an isolated pair of neutral Ge and Os atoms (lowest electronic state found, relative to the separate atoms) was studied in scalar-relativistic PBE0 (remark: not checked against measurements), where its interaction energy (0.35 Å apart) equals 8380.8 eV, its interaction energy (0.4 Å apart) equals 5703.6 eV, its interaction energy (0.45 Å apart) equals 4015.5 eV, its interaction energy (0.5 Å apart) equals 2883.8 eV, its interaction energy (0.6 Å apart) equals 1508.2 eV and its interaction energy (0.7 Å apart) equals 827.5 eV. an isolated pair of neutral B and N atoms (lowest electronic state found, relative to the separate atoms) was studied in scalar-relativistic Hartree-Fock (remark: not checked against measurements), where its interaction energy (0.25 Å apart) equals 569.3 eV, its interaction energy (0.3 Å apart) equals 380.0 eV, its interaction energy (0.35 Å apart) equals 265.9 eV, its interaction energy (0.4 Å apart) equals 194.1 eV, its interaction energy (0.45 Å apart) equals 146.7 eV and its interaction energy (0.5 Å apart) equals 113.8 eV. the Na + Xe system (two neutral atoms in free space) (lowest-energy state found, with respect to the isolated atoms) was studied in scalar-relativistic CCSD(T) (remark: not checked against measurements), where its interaction energy (1.2 Å apart) equals 51.10 eV, its interaction energy (1.3 Å apart) equals 36.91 eV, its interaction energy (1.4 Å apart) equals 27.13 eV, its interaction energy (1.5 Å apart) equals 20.03 eV, its interaction energy (1.6 Å apart) equals 14.74 eV and its interaction energy (1.8 Å apart) equals 7.848 eV. an isolated pair of neutral Ti and Sr atoms (lowest electronic state found, relative to the separate atoms) was studied in scalar-relativistic MP2 (remark: not checked against measurements; less sure, as one determinant describes the pair poorly), where its interaction energy (2.2 Å apart) equals 2.435 eV and its interaction energy (2.4 Å apart) equals 1.756 eV. the Mn + In system (two neutral atoms in free space) (lowest-energy state found, with respect to the isolated atoms) was studied in scalar-relativistic r²SCAN (remark: not checked against measurements), where its interaction energy (1.3 Å apart) equals 44.45 eV, its interaction energy (1.4 Å apart) equals 29.53 eV, its interaction energy (1.5 Å apart) equals 19.09 eV, its interaction energy (1.6 Å apart) equals 12.25 eV, its interaction energy (1.8 Å apart) equals 4.740 eV and its interaction energy (2 Å apart) equals 1.473 eV. the Tc + Cs system (two neutral atoms in free space) (lowest-energy state found, with respect to the isolated atoms) was studied in scalar-relativistic PBE0 (remark: not checked against measurements), where its interaction energy (1.4 Å apart) equals 51.11 eV, its interaction energy (1.5 Å apart) equals 33.45 eV, its interaction energy (1.6 Å apart) equals 21.64 eV, its interaction energy (1.8 Å apart) equals 8.406 eV, its interaction energy (2 Å apart) equals 2.872 eV and its interaction energy (2.2 Å apart) equals 0.872 eV. the S + La system (two neutral atoms in free space) (lowest-energy state found, with respect to the isolated atoms) was studied in scalar-relativistic CCSD(T) (remark: not checked against measurements), where its interaction energy (1.5 Å apart) equals 19.14 eV, its interaction energy (1.6 Å apart) equals 10.78 eV, its interaction energy (1.8 Å apart) equals 1.059 eV, its interaction energy (2 Å apart) equals -3.451 eV and its interaction energy (2.2 Å apart) equals -5.262 eV. Within scalar-relativistic LDA, the Be + Al system (two neutral atoms in free space) (lowest-energy state found, with respect to the isolated atoms) (remark: not checked against measurements) is found to have an interaction energy (1.2 Å apart) of 11.26 eV, an interaction energy (1.3 Å apart) of 7.880 eV, an interaction energy (1.4 Å apart) of 5.287 eV, an interaction energy (1.5 Å apart) of 3.350 eV, an interaction energy (1.6 Å apart) of 1.953 eV and an interaction energy (1.8 Å apart) of 0.355 eV. the Fe + Tc system (two neutral atoms in free space) (lowest-energy state found, with respect to the isolated atoms) was studied in scalar-relativistic LDA (remark: not checked against measurements), where its interaction energy (0.25 Å apart) equals 11298.5 eV, its interaction energy (0.3 Å apart) equals 7298.0 eV, its interaction energy (0.35 Å apart) equals 4879.6 eV, its interaction energy (0.4 Å apart) equals 3396.9 eV, its interaction energy (0.45 Å apart) equals 2422.1 eV and its interaction energy (0.5 Å apart) equals 1769.8 eV. Within scalar-relativistic ωB97M-V, the K + Ga system (two neutral atoms in free space) (lowest-energy state found, with respect to the isolated atoms) (remark: not checked against measurements) is found to have an interaction energy (0.2 Å apart) of 10945.6 eV, an interaction energy (0.25 Å apart) of 6696.3 eV, an interaction energy (0.3 Å apart) of 4317.5 eV, an interaction energy (0.35 Å apart) of 2933.7 eV, an interaction energy (0.4 Å apart) of 2089.6 eV and an interaction energy (0.45 Å apart) of 1537.7 eV. an isolated pair of neutral Y and Ru atoms (lowest electronic state found, relative to the separate atoms) was studied in scalar-relativistic MP2 (remark: not checked against measurements), where its interaction energy (0.3 Å apart) equals 10322.5 eV, its interaction energy (0.5 Å apart) equals 2507.8 eV, its interaction energy (0.6 Å apart) equals 1403.1 eV, its interaction energy (0.7 Å apart) equals 840.4 eV, its interaction energy (0.8 Å apart) equals 510.2 eV and its interaction energy (0.9 Å apart) equals 304.8 eV. Within scalar-relativistic ωB97M-V, the B + Mg system (two neutral atoms in free space) (lowest-energy state found, with respect to the isolated atoms) (remark: not checked against measurements) is found to have an interaction energy (0.3 Å apart) of 691.5 eV, an interaction energy (0.35 Å apart) of 496.9 eV, an interaction energy (0.4 Å apart) of 360.9 eV, an interaction energy (0.45 Å apart) of 265.0 eV, an interaction energy (0.5 Å apart) of 197.1 eV and an interaction energy (0.6 Å apart) of 114.1 eV. Within scalar-relativistic MP2, the As + La system (two neutral atoms in free space) (lowest-energy state found, with respect to the isolated atoms) (remark: not checked against measurements) is found to have an interaction energy (1.5 Å apart) of 29.05 eV, an interaction energy (1.6 Å apart) of 18.37 eV, an interaction energy (1.8 Å apart) of 5.854 eV, an interaction energy (2 Å apart) of -0.012 eV and an interaction energy (2.2 Å apart) of -2.614 eV. an isolated pair of neutral Li and Ar atoms (lowest electronic state found, relative to the separate atoms) was studied in scalar-relativistic LDA (remark: not checked against measurements), where its interaction energy (0.05 Å apart) equals 11047.8 eV, its interaction energy (0.07 Å apart) equals 7054.4 eV, its interaction energy (0.1 Å apart) equals 4205.4 eV, its interaction energy (0.125 Å apart) equals 2970.0 eV, its interaction energy (0.15 Å apart) equals 2208.2 eV and its interaction energy (0.2 Å apart) equals 1357.1 eV. an isolated pair of neutral Cu and Kr atoms (lowest electronic state found, relative to the separate atoms) was studied in scalar-relativistic PBE0 (remark: not checked against measurements), where its interaction energy (0.6 Å apart) equals 935.7 eV, its interaction energy (0.7 Å apart) equals 542.2 eV, its interaction energy (0.8 Å apart) equals 305.2 eV, its interaction energy (0.9 Å apart) equals 179.1 eV, its interaction energy (1 Å apart) equals 109.6 eV and its interaction energy (1.1 Å apart) equals 69.12 eV. Within scalar-relativistic CCSD(T), the Li + Na system (two neutral atoms in free space) (lowest-energy state found, with respect to the isolated atoms) (remark: not checked against measurements) is found to have an interaction energy (0.25 Å apart) of 533.1 eV, an interaction energy (0.3 Å apart) of 367.6 eV, an interaction energy (0.35 Å apart) of 269.7 eV, an interaction energy (0.4 Å apart) of 208.2 eV, an interaction energy (0.45 Å apart) of 165.0 eV and an interaction energy (0.5 Å apart) of 130.2 eV. the Mn + Sn system (two neutral atoms in free space) (lowest-energy state found, with respect to the isolated atoms) was studied in scalar-relativistic Hartree-Fock (remark: not checked against measurements), where its interaction energy (0.7 Å apart) equals 619.1 eV, its interaction energy (0.8 Å apart) equals 383.0 eV, its interaction energy (0.9 Å apart) equals 250.5 eV, its interaction energy (1 Å apart) equals 166.9 eV, its interaction energy (1.1 Å apart) equals 112.7 eV and its interaction energy (1.2 Å apart) equals 76.48 eV. the Li + Lu system (two neutral atoms in free space) (lowest-energy state found, with respect to the isolated atoms) was studied in scalar-relativistic Hartree-Fock (remark: not checked against measurements), where its interaction energy (0.9 Å apart) equals 52.24 eV, its interaction energy (1 Å apart) equals 34.86 eV, its interaction energy (1.1 Å apart) equals 23.43 eV, its interaction energy (1.2 Å apart) equals 15.92 eV, its interaction energy (1.3 Å apart) equals 11.00 eV and its interaction energy (1.4 Å apart) equals 7.751 eV. Within scalar-relativistic Hartree-Fock, the Ar + Zn system (two neutral atoms in free space) (lowest-energy state found, with respect to the isolated atoms) (remark: not checked against measurements) is found to have an interaction energy (1.1 Å apart) of 56.47 eV, an interaction energy (1.2 Å apart) of 38.69 eV, an interaction energy (1.3 Å apart) of 26.62 eV, an interaction energy (1.4 Å apart) of 18.45 eV, an interaction energy (1.5 Å apart) of 12.93 eV and an interaction energy (1.6 Å apart) of 9.213 eV. the C + I system (two neutral atoms in free space) (lowest-energy state found, with respect to the isolated atoms) was studied in scalar-relativistic r²SCAN (remark: not checked against measurements), where its interaction energy (1.1 Å apart) equals 41.46 eV, its interaction energy (1.2 Å apart) equals 25.05 eV, its interaction energy (1.3 Å apart) equals 14.22 eV, its interaction energy (1.4 Å apart) equals 7.229 eV, its interaction energy (1.5 Å apart) equals 2.797 eV and its interaction energy (1.6 Å apart) equals 0.052 eV. Within scalar-relativistic PBE0, the Mg + V system (two neutral atoms in free space) (lowest-energy state found, with respect to the isolated atoms) (remark: not checked against measurements) is found to have an interaction energy (1 Å apart) of 64.90 eV, an interaction energy (1.1 Å apart) of 42.15 eV, an interaction energy (1.2 Å apart) of 27.85 eV, an interaction energy (1.3 Å apart) of 18.91 eV, an interaction energy (1.4 Å apart) of 13.13 eV and an interaction energy (1.5 Å apart) of 9.206 eV. the Kr + In system (two neutral atoms in free space) (lowest-energy state found, with respect to the isolated atoms) was studied in scalar-relativistic Hartree-Fock (remark: not checked against measurements), where its interaction energy (1.3 Å apart) equals 65.90 eV, its interaction energy (1.4 Å apart) equals 46.21 eV, its interaction energy (1.5 Å apart) equals 32.67 eV, its interaction energy (1.6 Å apart) equals 23.23 eV, its interaction energy (1.8 Å apart) equals 11.96 eV and its interaction energy (2 Å apart) equals 6.345 eV. Within scalar-relativistic CCSD(T), the S + Ar system (two neutral atoms in free space) (lowest-energy state found, with respect to the isolated atoms) (remark: not checked against measurements) is found to have an interaction energy (0.3 Å apart) of 2560.1 eV, an interaction energy (0.35 Å apart) of 1821.1 eV, an interaction energy (0.4 Å apart) of 1290.6 eV, an interaction energy (0.45 Å apart) of 939.7 eV, an interaction energy (0.5 Å apart) of 704.7 eV and an interaction energy (0.6 Å apart) of 428.4 eV. Within scalar-relativistic CCSD(T), an isolated pair of neutral Lu and Pt atoms (lowest electronic state found, relative to the separate atoms) (remark: not checked against measurements) is found to have an interaction energy (0.9 Å apart) of 465.0 eV and an interaction energy (1 Å apart) of 276.4 eV. Within scalar-relativistic Hartree-Fock, an isolated pair of neutral Cu and Ba atoms (lowest electronic state found, relative to the separate atoms) (remark: not checked against measurements) is found to have an interaction energy (2.2 Å apart) of 2.354 eV and an interaction energy (2.4 Å apart) of 1.245 eV. the Nb + Pd system (two neutral atoms in free space) (lowest-energy state found, with respect to the isolated atoms) was studied in scalar-relativistic r²SCAN (remark: not checked against measurements), where its interaction energy (2.2 Å apart) equals -2.630 eV. Within scalar-relativistic r²SCAN, the K + Tl system (two neutral atoms in free space) (lowest-energy state found, with respect to the isolated atoms) (remark: not checked against measurements; lacks spin-orbit coupling, which matters here) is found to have an interaction energy (2.8 Å apart) of -0.129 eV and an interaction energy (3 Å apart) of -0.417 eV. Within scalar-relativistic Hartree-Fock, the Cr + Kr system (two neutral atoms in free space) (lowest-energy state found, with respect to the isolated atoms) (remark: not checked against measurements) is found to have an interaction energy (1.2 Å apart) of 58.68 eV, an interaction energy (1.3 Å apart) of 40.78 eV, an interaction energy (1.4 Å apart) of 28.82 eV, an interaction energy (1.5 Å apart) of 20.32 eV, an interaction energy (1.6 Å apart) of 14.20 eV and an interaction energy (1.8 Å apart) of 6.961 eV. Within scalar-relativistic LDA, an isolated pair of neutral Be and Cd atoms (lowest electronic state found, relative to the separate atoms) (remark: not checked against measurements) is found to have an interaction energy (1.5 Å apart) of 5.842 eV, an interaction energy (1.6 Å apart) of 4.086 eV, an interaction energy (1.8 Å apart) of 1.778 eV, an interaction energy (2 Å apart) of 0.594 eV, an interaction energy (2.2 Å apart) of 0.015 eV and an interaction energy (2.4 Å apart) of -0.241 eV. an isolated pair of neutral Cu and W atoms (lowest electronic state found, relative to the separate atoms) was studied in scalar-relativistic ωB97M-V (remark: not checked against measurements), where its interaction energy (0.35 Å apart) equals 7594.8 eV, its interaction energy (0.4 Å apart) equals 5113.1 eV, its interaction energy (0.45 Å apart) equals 3568.0 eV, its interaction energy (0.5 Å apart) equals 2558.1 eV, its interaction energy (0.6 Å apart) equals 1365.0 eV and its interaction energy (0.7 Å apart) equals 738.0 eV. Within scalar-relativistic CCSD(T), the Ca + Bi system (two neutral atoms in free space) (lowest-energy state found, with respect to the isolated atoms) (remark: not checked against measurements) is found to have an interaction energy (0.9 Å apart) of 307.0 eV and an interaction energy (1 Å apart) of 205.0 eV. Within scalar-relativistic LDA, the Si + Ba system (two neutral atoms in free space) (lowest-energy state found, with respect to the isolated atoms) (remark: not checked against measurements) is found to have an interaction energy (0.25 Å apart) of 8157.7 eV, an interaction energy (0.3 Å apart) of 5429.2 eV, an interaction energy (0.35 Å apart) of 3701.4 eV, an interaction energy (0.4 Å apart) of 2586.0 eV, an interaction energy (0.45 Å apart) of 1869.9 eV and an interaction energy (0.5 Å apart) of 1397.1 eV.